Simulation summary

Al3O3N in non-crystalline form, one triplet O2 molecule, at one cell's bottleneck, in a ring of 5 Al and 5 O atoms, centred 1.22 Å from the nearest atom of the undisturbed glass, closest contact O to O 1.98 Å, at the transition state by r2SCAN+rVV10 (remark: a learned potential made the glass; bonds of the glass change; the search can miss sites where the gas takes an electron or reacts; for the intact gas, which may also react with the glass; the gas is partly an ion, which semilocal DFT favours; some of the gas's spin passes to the glass; a lower path may be missing) -> net AIM charge on the molecule -0.75 e, on-molecule spin as a fraction of the free-molecule spin (S/S_free) 0.65, molecular bond length 1.323 Å, largest atomic displacement u_max (glass atoms only) 1.01 Å, glass-network distortion energy ΔE_dist 3.07 eV